Formula, Method, Remark, Activation barrier from the adsorbed reactant [eV], Energy of the transition state relative to the gas-phase reactant [eV]
C₂H₆* → C₂H₅* + H* on Mo(111), optB88-vdW//rev-vdW-DF2, the same calculation in rev-vdW-DF2 missed its lab check, 0.63, 0.30
the reaction Ir(CH2CHCH2)3* → Ir(CH2CHCH2)2(CH2CCH2)* + H* on Ir(211), rev-vdW-DF2, this method missed its lab check, 1.22, -4.30